Simulation summary

With r²SCAN+D3(BJ), we obtain for monoclinic VO$_4$ (C2/c) a mean distance from the O site to its first shell of neighbours of 1.432 Å.
Calculations on monoclinic RaO$_2$ (C2/m) with r2SCAN meta-GGA yield a mean distance from the O site to its first shell of neighbours of 1.486 Å.
With r2SCAN meta-GGA, we obtain for monoclinic dilithium metasilicate (Cc) a mean distance from the O site to its first shell of neighbours of 1.645 Å.
Calculations on monoclinic Ag$_2$HgSiOTe$_3$ (Cm) with HSE06 hybrid DFT yield a mean distance from the O site to its first shell of neighbours of 1.576 Å.